- HgCdS2 (P63mc): PBE calculated Eg 0.23 eV